r2SCAN+rVV10 gives Rb₂K₃NpS₆ [C2/m, #12] a mean Bader basin volume (Rb) of 27.6 Å³, a mean Bader basin volume (K) of 22.9 Å³, a mean Bader basin volume (Np) of 16.8 Å³ and a mean Bader basin volume (S) of 36.2 Å³.
DFT-r2SCAN predicts that YSc₃Rh [Pmmn, #59] (remark: metallic, and in good metals electrons carry most of the heat) has a bulk over shear modulus of 2.77, a longitudinal sound speed of 4.43 km/s, a transverse sound speed of 2.19 km/s, a mean sound speed of 2.45 km/s, a Debye temperature of 255 K and a minimum lattice thermal conductivity of 0.60 W/(m K).
r2SCAN+U predicts that cobaltous arsenate (Co₃(AsO₄)₂) [I4̄, #82] has a net moment of 0.08 μB per atom.
DFT-r2SCAN predicts that TbBe₃P₃ [R3̄, #148] has a nearest neighbours (Be–P) of 2.21 Å and a nearest neighbours (Tb–P) of 2.79 Å.
r2SCAN+U predicts that CoFeCrO₄ [P4₁, #76] has an effective density of valence states at 300 K of 4.5e+20 per cm³, a distance to the next valence band of its spin of 0.00 eV and a distance to the valence top of the other spin of 0.12 eV.
DFT-r2SCAN predicts that CaAu2ZnAl2 [P-3m1] has a wavelength (dip in reflectance) of 440 nm and a reflectance (dip in reflectance) of 60 %.
DFT-r2SCAN gives MgZn₂Ga₃ [Cmmm, #65] a plasma frequency of 9.64 eV, a rms Fermi velocity of 14.1 ×10⁵ m/s, a resistivity times mean free path of 7.80 ×10⁻¹⁶ Ω m², a lowest plasma frequency of 9.33 eV, a highest plasma frequency of 9.85 eV and a resistivity times mean free path along best axis of 7.42 ×10⁻¹⁶ Ω m².
r2SCAN+U gives ordered CeBr₂.₅Cl₀.₅ [Pm, #6] an electron density of states mass of 31 m_e, an effective density of conduction states at 300 K of 4.3e+21 per cm³, a distance to the next conduction band of its spin of 0.00 eV, a distance to the conduction bottom of the other spin of 0.89 eV, a hole mass of 31 m_e and a hole density of states mass of 19 m_e.
DFT-r2SCAN predicts that Na2HfSi4O11 [C2/c] has a distance to the next valence band of 0.01 eV.
DFT-r2SCAN predicts that Sr3Ru2O7 [I4/mmm] has an electrons per atom (filled shells, Ru 4d) of 5.9, a band centre from the Fermi level (filled shells, Ru 4d) of -4.35 eV, an electrons per atom (filled shells, O 2p) of 5.1 and a band centre from the Fermi level (filled shells, O 2p) of -4.41 eV.
r2SCAN+rVV10 predicts that Rb₂CePuS₄ [P2/m, #10] has a site moments (Ce) of -0.98 μB and a site moments (Pu) of 4.75 μB.
DFT-r2SCAN predicts that MnGaAl [P4₂/mmc, #131] has an elastic constant (C11) of 212 GPa, an elastic constant (C12) of -12.4 GPa, an elastic constant (C13) of 40.7 GPa, an elastic constant (C33) of 293 GPa, an elastic constant (C44) of 70.4 GPa and an elastic constant (C66) of 28.3 GPa.